{"formula": "Al (aluminum)", "sg": "No. 225", "case": "substitutional Cu-Ti pair (both on Al sites), 2.91 Å pair in a 108-site cell, parent sites 2.82 Å apart, 4 host atoms common to both first shells", "xc": "r²SCAN", "change in the relaxation volume on pairing [Å³]": 0.5, "largest displacement of a host atom [Å]": 0.06, "Bader charge of Cu [e]": -0.89, "shortest Cu-Al distance [Å]": 2.71, "displacement of Cu off the lattice site [Å]": 0.07, "Bader charge of Ti [e]": 0.92}
{"formula": "Cu (copper)", "sg": "No. 225", "case": "substitutional F-S pair (both on Cu sites), 3.02 Å pair in a 108-site cell, parent sites 3.57 Å apart, 4 host atoms common to both first shells", "xc": "r²SCAN", "change in the relaxation volume on pairing [Å³]": 0.6, "largest displacement of a host atom [Å]": 0.10, "Bader charge of F [e]": -0.76, "shortest F-Cu distance [Å]": 2.21, "displacement of F off the lattice site [Å]": 0.63, "Bader charge of S [e]": -0.77}
{"formula": "Ir (iridium)", "sg": "No. 225", "case": "N_i–N_i defect pair, 108-site supercell, N–N distance 3.26 Å, no shared host neighbors, each N coordinated by 4 Ir", "xc": "r²SCAN", "change in the relaxation volume on pairing [Å³]": 0.1, "largest displacement of a host atom [Å]": 0.25, "Bader charge of N [e]": -0.86, "shortest N-Ir distance [Å]": 1.91}
{"formula": "Ru (ruthenium)", "sg": "No. 194", "case": "N_i–N_i defect pair, supercell of 96 sites, d(N–N) = 2.58 Å, 3 host neighbors in common, CN(N–Ru) = 6 each", "xc": "r²SCAN", "change in the relaxation volume on pairing [Å³]": 0.1, "largest displacement of a host atom [Å]": 0.17, "Bader charge of N [e]": -1.07, "shortest N-Ru distance [Å]": 1.94}